Simulation summary

formula & space group & system & functional & remark & result \\
\hline
W self-diffusion along the Σ9 (221)[1-10] symmetric tilt grain boundary in bcc W & - & - & r2SCAN & this method missed its lab check & diffusion activation energy along [1$\bar{1}$0], including any defect formation 1.63 eV; diffusion activation energy along [11$\bar{4}$], including any defect formation 2.68 eV \\
ordered AlSb$_{0.125}$As$_{0.875}$ & No. 216 & Al-site Pb, site 16e of an ordered alloy, 4 As neighbours, ⟨d⟩ = 2.48 Å & r2SCAN with HSE06 band edges & a charge may not be stable; this method missed its lab check & lowest stable net charge -1 e \\
reactant complex of the gas-phase protonolysis Cu(acac)2 + (CH$_{3}$)$_{3}$CNH$_{2}$ → Cu((CH$_{3}$)$_{3}$CNH)(acac) + Hacac & - & doublet; Hacac: acetylacetone (enol), acac: acetylacetonate & PW6B95-D3(BJ)//ωB97X-D3(BJ) & not checked against measurements & enthalpy relative to the separated reactants at 298 K -50.7 kJ mol⁻¹ \\
amorphous SiO$_{2}$ slab bearing 4.1 OH per square nanometer of surface & - & band of the bend of CH bonded to two C and Hf (mixed with the C-C stretch of CH bonded to two C and Hf; the 4th highest in wavenumber of 6 such; 2 modes per cell) at the reacting site after the step O-H* + (O)2Hf(C5H5)(NMe2)* → (O)3Hf(C5H5)* + HNMe2 (earlier: HfCp(NMe2)3 binds at O-H and loses NMe2 as HNMe2, then the grafted group loses NMe2 as HNMe2 to another O-H), simulation cell of 1.5 nm² & r2SCAN+rVV10 & such values missed their lab check in r2SCAN+rVV10; one small patch, and a learned potential made the glass; the product may have lower forms & harmonic wavenumber of the lowest mode in the band 1031 cm-1; ν̃_harm of the band's highest-wavenumber component 1037 cm-1 \\
rearranged form of bare monoclinic HfO2(001), then modified (added HCl: 0.9 per nm²) & - & recoil ejection of Cl from the surface, T = 0 K, cell area A = 1.06 nm², E$_{recoil}$ = 6.909 eV, outward and ⊥ surface, Cl bound to 2 substrate Hf atoms, height −0.86 Å relative to the topmost atom, single trajectory & r2SCAN molecular dynamics & the fragment may still share charge with the slab where its flight was stopped & height of the Cl atom above its initial position at 77.71 fs 3.55 Å; height of the Cl atom above its initial position at 94.21 fs 4.04 Å \\
N$_{2}$H$_{4}$* → NH$_{2}$NH* + H* on Mo(321) precovered with 7.2 Cl/nm² & - & A = 1.11 nm² & harmonic transition-state theory on optB88-vdW//rev-vdW-DF2 & the same calculation in rev-vdW-DF2 missed its lab check on clean surfaces' barriers; any barrier to entering the layer is left out & log10 of the unblocked reaction probability per gas-surface encounter at 300 °C (no blocking by the layer) 0.0 \\
S diffusion along the coincidence interface of Ir(111) with O-terminated α-quartz SiO2(0001) & - & matched at 13:4 surface cells, rotated by 13.9°, SiO2 strained by -0.4% and -0.4% & r2SCAN & this method missed its lab check; an idealized interface & diffusion activation energy along [$\bar{1}$01], including any defect formation 1.60 eV; diffusion activation energy along [1$\bar{2}$1], including any defect formation 1.60 eV; change in diffusion activation energy from bulk to boundary (direction of lowest activation energy) -1.11 eV; activation enthalpy of s·δ·D$_{gb}$ relative to volume diffusion, lowest-energy direction -4.15 eV \\
clean Ge(001) 2×1 & - & reaction Si2H6(g) → Si2H5* + H* (dissociative adsorption; Si2H5 goes to the P atom and H to the Ge atom) at the two atoms of one dimer (bare Ge and bare P), surface supercell of 2.56 nm² & r2SCAN+rVV10 & not checked against measurements & ΔE$_{ads}$ before reaction (negative if bound) -0.52 eV; reaction energy with the separated reactants as the zero of energy, to the product -1.50 eV \\
a single Nb adatom on bare wurtzite ZnO(10-10) & - & unreacted with the surface & r2SCAN+rVV10 & this method missed its lab check; rests on an intact structure that is metastable against reacting with the surface & single-atom adsorption strength relative to the gas-phase atom (higher = more strongly bound) 3.43 eV \\
uncoated NiAl(110) substrate & - & ordered monolayer of the sulfonic acid C12H26O3S (R-SO3H → RSO3* + ½ H2, R = dodecyl), surface density 3.46 molecules per nm², 2 in each cell & BEEF-vdW on rev-vdW-DF2 geometries & this kind of calculation missed its lab check; such changes were mostly too negative & work function shift ΔΦ on coating -0.59 eV \\
zinc-blende gallium phosphide & No. 216 & Ga-site Mg adjacent to a vacancy on the P sublattice, charge -1, spin 1/2, about Cs symmetry, nucleus: P with 4 Ga at 2.35 to 2.38 Å, 5.85 Å from the atom with the most spin, mean of 2 alike & HSE06 & the isotropic part lacks core polarization & smallest-magnitude principal value of the ³¹P hyperfine tensor 87.3 MHz; middle principal phosphorus-31 HFC value by magnitude 89.4 MHz; ³¹P A-tensor principal component of greatest magnitude 120 MHz \\
amorphous InGaZnO_x (In/Ga/Zn molar ratio 2/3/1) & - & O atom (bonded to 1 In, 1 Ga and 2 Zn; 3.73 Å from the defect) at an O vacancy holding one H (charge +1; as H on metal; the missing O was bonded to 1 In, 2 Ga and 1 Zn; nearest metals Ga at 1.8 Å, Zn at 2.2 Å, In at 2.4 Å, Ga at 3.1 Å and Zn at 3.5 Å) & r2SCAN & such values missed their lab check; a learned potential made the glass; includes a lasting rearrangement of the glass & ¹⁷O quadrupole coupling constant (C_Q) -0.59 MHz; electric field gradient asymmetry parameter 0.62 \\
reactant complex of the gas-phase ligand exchange Ti(CH3)2Cp2 + Zn(C2H5)2 → Ti(C2H5)(CH3)Cp2 + Zn(C2H5)(CH3) & - & singlet state & PW6B95-D3(BJ)//ωB97X-D3(BJ) & not checked against measurements & enthalpy relative to the separated reactants at 298 K -27.8 kJ mol⁻¹ \\
diamond (carbon) & - & Mg-vacancy complex, charge +1, spin 3/2, about C2h symmetry, nucleus: C with 4 C at 1.53 to 1.56 Å, 4.46 Å from the atom with the most spin, mean of 4 alike & DD-PBE0 on HSE06 geometries & a state with opposed spins is lower; the ground state is unsure & isotropic HFCC for ¹³C 4.89 MHz; ¹³C anisotropic hyperfine parameter b (A∥ = a + 2b) 0.81 MHz; net spin within the atom's Voronoi cell 0.018 electrons \\
short-circuited W(110)/Hf$_{0.5}$Zr$_{0.5}$O$_{2}$(001)/W(110) capacitor with a polar Pca2_1 film & - & film 8 cation planes thick, ordered alloying, bcc W at the film's in-plane lattice constant, sharp monodomain, cubic fluorite reference for P, P oriented bottom to top, one H interstitial between cation planes 7 and 8 (bottom-up count), one per 79 Å², neutral supercell, planes counted from the interface at the tail of the polarization & r2SCAN+rVV10 & not checked against measurements & layer-resolved density of states at E$_{F}$ for cation layer 1 0.10 per eV per cation; layer-resolved density of states at E$_{F}$ for cation layer 2 0.0057 per eV per cation; layer-resolved density of states at E$_{F}$ for cation layer 3 0.00031 per eV per cation; layer-resolved density of states at E$_{F}$ for cation layer 4 2.5e-05 per eV per cation; layer-resolved density of states at E$_{F}$ for cation layer 5 5.3e-05 per eV per cation; layer-resolved density of states at E$_{F}$ for cation layer 6 0.00061 per eV per cation \\
Si(100)-(2×1), with one H on each dimer atom & - & reaction Si-H* + SiH3(NSi2H6) → Si-NSi2H6* + SiH4 (ligand's swap with surface hydrogen), 1.18 nm² cell & transition-state theory on HSE06-D3(BJ)//r2SCAN+rVV10 with a ωB97M-V cluster correction & not checked against measurements & base-10 logarithm of the forward reaction rate constant (s⁻¹) from the adsorbed complex at 300 °C -3.9; base-10 logarithm of the forward reaction rate constant (s⁻¹) from the adsorbed complex at 400 °C -1.7 \\